Computed values

transition-state theory on optB88-vdW//r2SCAN+rVV10 (no better than guessing on published processes) predicts that the initial uptake of Mo(C6H6)2 after the inhibitor bis(dimethylamino)dimethylsilane (100 Pa; a layer with a one-molecule gap in each cell wherever it stays) on bare Mo(110) versus amorphous SiO2 with 4.1 OH per nm² (precursor at 10 Pa) (remark: r2SCAN+rVV10 missed its lab check on sticking probabilities; first steps on ideal surfaces, not a film's selectivity; one patch of a glass that a learned potential made; the limits are for a further step that takes 1 s or no time; the slab has a lower form; this approach missed its lab check on selectivity; uptake on Mo(110) may be too high; uptake on SiO2 is rough) has a lower limit of log10 of the uptake rate on Mo(110) over that on SiO2 (350 °C) of 11.5 and a upper limit of log10 of the uptake rate on Mo(110) over that on SiO2 (350 °C) of 13.0.